{"formula": "orthorhombic Ga₅Rh₆Zr", "sg": "Cmmm", "xc": "r2SCAN", "4d orbital population per Zr atom (occupied states)": 2.9, "normalized first moment of the occupied Zr 4d projected density of states about E_F [eV]": -3.69, "4d orbital population per Rh atom (occupied states)": 8.4, "normalized first moment of the occupied Rh 4d projected density of states about E_F [eV]": -3.12, "4s orbital population per Ga atom (occupied states)": 1.0, "normalized first moment of the occupied Ga 4s projected density of states about E_F [eV]": -8.00}
{"formula": "tetragonal HfLa₂Pd₉", "sg": "P4/mmm", "xc": "r2SCAN", "4d orbital population per Pd atom (occupied states)": 9.3, "normalized first moment of the occupied Pd 4d projected density of states about E_F [eV]": -3.00}
{"formula": "MnSn3(PO4)4", "sg": "Pm", "xc": "r2SCAN+U", "3d orbital population per Mn atom (occupied states)": 5.1, "centre of gravity of the occupied Mn 3d states with respect to the top of the valence band [eV]": -3.05, "5s orbital population per Sn atom (occupied states)": 1.1, "centre of gravity of the occupied Sn 5s states with respect to the top of the valence band [eV]": -6.27, "5p orbital population per Sn atom (occupied states)": 0.9, "centre of gravity of the occupied Sn 5p states with respect to the top of the valence band [eV]": -6.92}
{"formula": "double perovskite CuIrLa₂O₆", "sg": "P1̄", "xc": "r2SCAN+U", "5d orbital population per La atom (occupied states)": 1.1, "normalized first moment of the occupied La 5d projected density of states about E_F [eV]": -4.37, "4f orbital population per La atom (occupied states)": 0.2, "normalized first moment of the occupied La 4f projected density of states about E_F [eV]": -3.19, "3d orbital population per Cu atom (occupied states)": 9.3, "normalized first moment of the occupied Cu 3d projected density of states about E_F [eV]": -4.12}